Compound; Symmetry; Method; Remark; Result
Ba2MgH6; P-3m1; PBEsol; -; "shear modulus (Hill average) 34.54 GPa; Young's modulus (Hill average) 81.61 GPa; elastic constant C11 91.32 GPa; elastic constant C12 15.46 GPa; elastic constant C13 21.69 GPa"
Zr2Pd4ZnAl; P-3m1, No. 164; PET-OMat-S (machine-learned potential); -; "shear modulus (Hill average) 45.24 GPa; Young's modulus (Hill average) 122.5 GPa; elastic constant C11 208.8 GPa; elastic constant C12 117.6 GPa; elastic constant C13 90.83 GPa; elastic constant C33 238.2 GPa"
RbNa2AgS2; Pnnm, No. 58; HSE06; -; "shear modulus (Hill average) 7.29 GPa; Young's modulus (Hill average) 18.85 GPa; highest zone-centre vibration of the computed cell 349.8 cm⁻¹; Poisson's ratio (Hill average) 0.292; longitudinal speed of sound in a polycrystal 2.943 km/s; transverse speed of sound in a polycrystal 1.595 km/s"
ScInN2; Pmmm, No. 47; r²SCAN; -; "shear modulus (Hill average) 125.0 GPa; Young's modulus (Hill average) 310.1 GPa; Poisson's ratio (Hill average) 0.240; longitudinal speed of sound in a polycrystal 7.526 km/s; transverse speed of sound in a polycrystal 4.401 km/s"
MgZnSe2; R3m, No. 160; PET-OMat-S (machine-learned potential); -; "shear modulus (Hill average) 20.44 GPa; Young's modulus (Hill average) 53.87 GPa; elastic constant C11 81.54 GPa; elastic constant C12 35.01 GPa; elastic constant C13 30.11 GPa; elastic constant C33 89.69 GPa"
Ga2SbS4; I4/m, No. 87; HSE06; -; "shear modulus (Hill average) 11.89 GPa; Young's modulus (Hill average) 28.74 GPa; elastic constant C11 41.65 GPa; elastic constant C12 -11.18 GPa; elastic constant C13 3.89 GPa; elastic constant C33 94.30 GPa"
LaScO3; P-6m2, No. 187; PET-MAD-S 1.6 (machine-learned potential); -; "shear modulus (Hill average) 39.53 GPa; Young's modulus (Hill average) 106.4 GPa; elastic constant C11 162.1 GPa; elastic constant C12 101.0 GPa; elastic constant C13 45.36 GPa; elastic constant C33 351.0 GPa"
LaHfAs; P4/nmm; PET-MAD-S 1.6 (machine-learned potential); -; "shear modulus (Hill average) 33.59 GPa; Young's modulus (Hill average) 86.22 GPa; elastic constant C11 119.1 GPa; elastic constant C12 83.34 GPa; elastic constant C13 36.18 GPa; elastic constant C33 80.93 GPa"
TiMo2RuN4; P-3m1; SevenNet-0 (machine-learned potential); doubtful: the cell is unstable against strain in DFT; "shear modulus (Hill average) 78.46 GPa; Young's modulus (Hill average) 219.4 GPa; elastic constant C11 488.1 GPa; elastic constant C12 294.5 GPa; elastic constant C13 247.9 GPa; elastic constant C33 710.7 GPa"
Li2SrTiO4; I-42m; rigid-ion Morse (force field); -; "shear modulus (Hill average) 35.82 GPa; Young's modulus (Hill average) 93.85 GPa; elastic constant C11 176.1 GPa; elastic constant C12 68.65 GPa; elastic constant C13 49.81 GPa; elastic constant C33 94.75 GPa"
Ba2PbV6O18; C222, No. 21; MACE-MPA-0 (machine-learned potential); -; "shear modulus (Hill average) 17.95 GPa; Young's modulus (Hill average) 47.85 GPa; highest zone-centre vibration of the computed cell 955.2 cm⁻¹; Poisson's ratio (Hill average) 0.333; longitudinal speed of sound in a polycrystal 4.207 km/s; transverse speed of sound in a polycrystal 2.104 km/s"
Ta3Au; P4/mmm, No. 123; PET-OMAD-S (machine-learned potential); -; "shear modulus (Hill average) 55.95 GPa; Young's modulus (Hill average) 153.2 GPa; elastic constant C11 236.3 GPa; elastic constant C12 202.1 GPa; elastic constant C13 154.7 GPa; elastic constant C33 264.9 GPa"